At the MACE-MPA-0 (machine-learned potential) level, BiPd in Cmc21 shows an E_form of -0.32 eV atom⁻¹.
At the rSCAN level, Re2Se3Te in #156 (remark: doubtful: it includes the strain energy of another functional's geometry) shows an E_form of -0.03 eV atom⁻¹.
According to PBEsol, CoSi in P63/mmc has an E_form of -0.46 eV atom⁻¹. In experiments on CoSi (cubic, P213), the formation enthalpy is -100.5 kJ/mol.
At the PET-MAD-S 1.6+D3(BJ) (machine-learned potential) level, Sb4SSe3I4 in #6 shows an E_form of -0.50 eV atom⁻¹.
At the PET-OMat-S (machine-learned potential) level, WMoSTe3 in #156 (remark: doubtful: it includes the strain energy of another functional's geometry) shows an E_form of -0.31 eV atom⁻¹.
According to MACE-MPA-0 (machine-learned potential), CsLiI2 in #164 has an E_form of -1.42 eV atom⁻¹.
According to WC, Ti2TaC2N in #107 (remark: doubtful: it includes the strain energy of another functional's geometry) has an E_form of -1.31 eV atom⁻¹.
According to PBEsol, Mg2GeSiN4 in #7 has an E_form of -1.01 eV atom⁻¹.
At the MACE-MPA-0 (machine-learned potential) level, CsAlOS in #25 shows an E_form of -1.55 eV atom⁻¹.
At the LDA level, CoTi2 in #225 shows an E_form of -0.04 eV atom⁻¹.
At the PBE level, Fe3Al3S4O4 in #160 shows an E_form of -1.14 eV atom⁻¹.
According to MACE-MPA-0 (machine-learned potential), V3Cu3Sn2 in #187 has an E_form of 0.05 eV atom⁻¹.
According to PBE+D3(BJ), Bi3SbS6 in #166 has an E_form of -0.45 eV atom⁻¹.
According to rev-vdW-DF2, MgSnS2 in #187 has an E_form of -0.81 eV atom⁻¹.
At the PBEsol level, Nb3Ta3Al2 in #155 shows an E_form of -0.15 eV atom⁻¹.
At the r2SCAN+rVV10+SOC level, WSiC2 in #186 shows an E_form of 0.26 eV atom⁻¹.